Simulation summary

| Compound | Symmetry | Case | Method | Remark | Formation energy with Fermi level in mid gap [eV] |
|---|---|---|---|---|---|
| beta-Ca2SiO4 | P21/c | Cl on O's site, site 4e at 0.15 0.17 0.14, in the growth that favours it most | r²SCAN with HSE06 band edges | - | 1.51 |
| Si2Se3S | Cm, #8 | nitrogen-for-selenium substitution, 2a site at x = 0.37, y = 0, z = 0.09, growth conditions giving the lowest defect formation energy | r²SCAN+rVV10 with HSE06 band edges | further charges may be stable | 2.27 |
| MgTi2O10P2 | P21/c, #14 | fluorine-for-oxygen substitution, 4e (0.23, 0.16, 1.0), under optimal growth conditions for forming this defect | r²SCAN with HSE06 band edges | further charges may be stable; Its formation energy is below zero at every Fermi level, so either the crystal takes up this defect in bulk, or a competing phase that would limit it isn't listed | -1.28 |
| In2C3N6 | R-3c, #167 | samarium-for-indium substitution, in equilibrium with the competing phases the host would decompose into | r²SCAN with HSE06 band edges | - | 0.52 |
| ZnMg3Se4 | P-43m, #215 | aluminum-for-magnesium substitution, under the most favorable growth conditions for the defect | r²SCAN+rVV10 with HSE06 band edges | - | -0.46 |
| alpha-V2Zn2O7 | C2/c, #15 | zinc vacancy defect, under the most favorable growth conditions for the defect | r²SCAN with HSE06 band edges | - | 2.42 |
| La2Si2O7 | P1, #1 | phosphorus-for-silicon substitution, 1a site at x = 0.46, y = 0.87, z = 0.05, growth conditions giving the lowest defect formation energy | r²SCAN with HSE06 band edges | - | -0.12 |
| InS | Pnnm, #58 | sulfur vacancy defect, under the most favorable growth conditions for the defect | r²SCAN with HSE06 band edges | - | 1.09 |
| AlLaO3 | Cmcm, #63 | magnesium-for-aluminum substitution, 4c site (0, 0.41, 0.25), most favorable growth conditions for this defect | r²SCAN with HSE06 band edges | further charges may be stable | 0.26 |
| Ga2CaSe4 | I422, #97 | nickel-for-gallium substitution, under the most favorable growth conditions for the defect | r²SCAN+rVV10 with HSE06 band edges | - | 0.88 |
| diopside-type MgCaGe2O6 | - | aluminum-for-magnesium substitution, under the most favorable growth conditions for the defect | r²SCAN with HSE06 band edges | - | -0.40 |
| ZnGa2SiAs4 | I-42m | As vacancy, in the growth that favours it most | r²SCAN with HSE06 band edges | - | 2.71 |
| MgSeO4 | Pnma, #62 | carbon-for-oxygen substitution, defect on 8d at 0.12, 0.05, 0.33, atomic chemical potentials from the phases the material would decompose to | r²SCAN with HSE06 band edges | further charges may be stable | 5.41 |
| CoBO3 | R-3c, #167 | germanium-for-boron substitution, in equilibrium with the competing phases the host would decompose into | r²SCAN with HSE06 band edges | - | 1.98 |
| Na2LuMoO8P | Ibca, #73 | sodium vacancy defect, under the most favorable growth conditions for the defect | r²SCAN with HSE06 band edges | - | 0.59 |
| C16H16O5S | P-1, #2 | fluorine-for-oxygen substitution, Wyckoff position 2i (0.1, 0.23, 0.45), chemical potentials set by the decomposition products | r²SCAN+rVV10 with HSE06 band edges | further charges may be stable | 1.05 |